Simulation summary

## ZrIr₃B₄ in P6₃/m, O(B) defect (6-fold site), on 1 of 16 sublattice sites
rMS-RPBEl results
remark: doubtful: it includes the strain energy of another functional's geometry
substitution energy: 1.19 eV

## 4Hb-TaSe₂, S(Se) defect (site 2 of 2), on 1 of 32 sublattice sites
HSE06+D3(BJ) results
remark: doubtful: the cells may differ in a second way, such as a distortion that only some of them made, so their differences needn't come from the stated change
density of states within about 0.4 eV of the Fermi level: 0.388 states/eV per atom

## TiNb2Zn6 in P6/mmm, (10-10) surface, 12.6 Å film
TM results
work function: 4.79 eV

## CoNiW₂P₄ in P-3m1, (10-10) surface plane, film 8.6 angstroms in thickness
HSE06 results
calculated band gap: 0.00 eV

## CsAsH in C2/m, neutral V(H) defect, supercell of 54 atoms
r²SCAN results
mean outward shift of the defect site's first shell of neighbours: -0.161 Å
largest shift of a host atom: 0.176 Å

## Ti₂TaMo₂ in R-3m
EAM (force field) results
volume: 16.9 Å³ per atom

## Ba₂OsHO₆ in Cm, neutral V(O) defect (site 1 of 5), supercell of 30 atoms
mTASK results
remark: not the ground state
net spin moment of the cell: 3.001 μB
largest spin moment on one atom: 0.692 μB

## CoPtNiAl in R3m
GGA-PBEsol results
lattice constant a: 2.695 Å
lattice constant c: 24.01 Å
density: 11.21 g/cm³
mean distance to the nearest neighbour: 2.474 Å
shortest distance between two atoms: 2.418 Å

## Ta₃Nb₂Au in P4/mmm, neutral Nb(Au) defect, supercell of 24 atoms
TPSS results
density of states within about 0.4 eV of the Fermi level: 0.934 states/eV per atom

## In5Ga3P4As4 in R3m
HSE06 results
calculated widest gap near the Fermi level: 0.692 eV
calculated gap between filled and empty levels: 0.692 eV

## TeSO₄ in Ima2
TASK results
median energy of the optical transitions: 8.148 eV

## Ta₂Pd in Fmmm, (110) surface plane, film 13.8 angstroms in thickness
rev-vdW-DF2 results
work function: 4.51 eV

## V₃W₂Mo₃ in Immm
PET-OMAD-S (machine-learned potential) results
volume: 14.5 Å³ per atom

## KAgF3 in Pnma
r2SCAN-L results
remark: doubtful: it includes the strain energy of another functional's geometry
formation energy: -1.99 eV per atom

## IrCuB in Fdd2, (100) surface, 8.6 Å film
r2SCAN+SOC results
density of states within about 0.2 eV of the Fermi level: 0.343 states/eV per atom

## Sr₆Ga₉Al₁₄Zn in C222
r²SCAN results
density of states within about 0.4 eV of the Fermi level: 0.227 states/eV per atom

## Sc3Co2Ga in P4/mmm, neutral Sc-on-Ga antisite, 24-atom cell
r²SCAN results
density of states within about 0.4 eV of the Fermi level: 0.534 states/eV per atom
spin polarisation near the Fermi level: 33.99 %
largest spin moment on one atom: 1.311 μB

## ordered Cd₀.₂Zn₀.₈Te in Cm, (010) surface plane, film 8.7 angstroms in thickness
HSE06 results
electron affinity: 3.20 eV

## GaAl₆N₇ in Imm2, Si(Al) defect (site 3 of 3), with 8.33% silicon
HSE06 results
calculated widest gap near the Fermi level: 4.214 eV
calculated gap between filled and empty levels: 0.000 eV

## AgAlS₂ in P3m1
RS-DDH results
calculated widest gap near the Fermi level: 2.849 eV
calculated gap between filled and empty levels: 2.849 eV
measured: AgAlS2 (chalcopyrite, I-42d): band gap = 3.13 eV

## PbCd₂Se₃ in C2/c, (010) surface plane, film 6.2 angstroms in thickness
LDA results
calculated band gap: 0.32 eV

## In2AlSb3 in P1, Ge substituting for Al, 1 in 6
HSE06 results
density of states within about 0.4 eV of the Fermi level: 0.346 states/eV per atom

## Co₃Si in I4/mmm, (100) surface plane, film 5.3 angstroms in thickness
HSE06 results
calculated band gap: 0.00 eV
measured: bulk Co3Si (phase not stated): band gap = 0 eV (metallic, no gap)

## Pd₁₃Si₂ in P-1, (100) surface plane, film 9.7 angstroms in thickness
HSE06 results
work function: 4.61 eV

## NiZn₂O₄ in Imma, neutral V(O) defect (next to 2 Ni and 2 Zn), supercell of 28 atoms
GGA-PBEsol results
density of states within about 0.4 eV of the Fermi level: 0.351 states/eV per atom
spin polarisation near the Fermi level: -5.39 %
net spin moment of the cell: 2.508 μB
largest spin moment on one atom: 0.608 μB

## Ti₂TaNb₈ in C2/m
HISS results
density of states within about 0.4 eV of the Fermi level: 1.143 states/eV per atom

## ZnCd₅Se₃Te₂S in Pm
Stillinger-Weber (force field) results
bulk modulus: 53 GPa

## Cu₄In₃Sn in Pmm2, neutral V(Cu) defect (next to 2 Cu, 3 In and 4 Sn), supercell of 32 atoms
r²SCAN results
density of states within about 0.4 eV of the Fermi level: 0.318 states/eV per atom

## Ti₂VSi₂ in P4/mbm, (100) surface plane, film 9.6 angstroms in thickness
GGA-PBEsol results
work function: 4.09 eV

## TiPt₇ in I4/mmm, (100) surface plane, film 5.8 angstroms in thickness
r²SCAN results
calculated band gap: 0.00 eV

## akimotoite (MgSiO₃), Ru(Si) defect, on 1 of 14 sublattice sites
HSE06 results
calculated gap between filled and empty levels: 2.533 eV
net spin moment of the cell: 2 μB
largest spin moment on one atom: 1.595 μB

## Mn8Co in I4/mmm
MEAM (force field) results
remark: not the ground state
lowest optical phonon at the zone centre (negative if imaginary): 122.2 cm⁻¹